DFT results

crystal	theory	remark	result
TiN/7 ML AlN/GaN at +0% strain with In in channel plane 6	PBEsol	planes in order from the GaN	sheet density 10.9 10¹²/cm²; minimum rumpling of a nitride plane 0.57 Å; depth of the electron gas 11.9 Å; subband spacing 0.744 eV
NbN on nitride planes Al·Al·Al·Ga·Al·Al·Ga·Al·Al·Ga·Al on GaN at +0% strain, In in channel plane 4	LDA	planes in order from the GaN	sheet density 17.8 10¹²/cm²; average Φ$_B$ 1.49 eV; minimum rumpling of a nitride plane 0.54 Å; depth of the electron gas 7.51 Å; subband spacing 1.00 eV
TiC on nitride planes Al·Al·Al·Al·Al·Al·Al·Al·Al·Al·Al·Al·Al·Al on GaN at +0% strain, In in channel plane 2	LDA	planes in order from the GaN	sheet density 28.9 10¹²/cm²; minimum rumpling of a nitride plane 0.54 Å; depth of the electron gas 3.42 Å; subband spacing 0.854 eV
Hf-capped stack of 14 AlN planes on GaN (strain −2.4%, channel plane no. 3 containing In)	LDA	planes in order from the GaN	sheet density 40.2 10¹²/cm²; average Φ$_B$ 1.70 eV; minimum rumpling of a nitride plane 0.58 Å; depth of the electron gas 5.52 Å; subband spacing 1.26 eV